Calculated properties

Co2GeS4 (I-42m) by RPA@r2SCAN -> formation energy per atom -0.47 eV/atom